Calculated properties

With hybrid DFT (HSE06), we obtain for fluorine incorporated on the oxygen sublattice neighboring a hydrogen interstitial (F(O)–H(i)) in rock-salt MgO (charge +1, spin 1/2, about C3v symmetry, nucleus: Mg with 1 H at 2.00 Å and 6 O at 2.08 to 2.16 Å, 2.0 Å from the atom with the most spin) (remark: this charge is never the stable one; the isotropic part lacks core polarization) an isotropic ²⁵Mg hyperfine coupling a of 3.46 MHz and an axial ²⁵Mg hyperfine coupling b (A∥ = a + 2b) of -0.22 MHz.